First-principles data

Q: What does AM05 give for a 2D sheet of HfMoS6Sn (remark: doubtful: the cell and its end members may not have kept one structure)?
A: The mixing enthalpy ΔH_mix with respect to HfSn2S6 and HfMo2S6 in the same 2D structure is 37.70 meV atom⁻¹.